- Cr2Ga2Se5 (P-3m1): rVV10 formation energy -0.4 eV per atom
- Hf5Fe (C2/m), +0.5% uniaxial strain along [001]: MACE-MPA-0 (machine-learned potential) volume 20 Å³ per atom
- Sc₂Hf₃Fe (P6₃/mmc, no. 194): LDA (remark: doubtful: it includes the strain energy of another functional's geometry) formation energy 0.0 eV per atom
- Y₂Ir₂Co (Immm, no. 71), 15 GPa: WC theoretical band gap 0.0 eV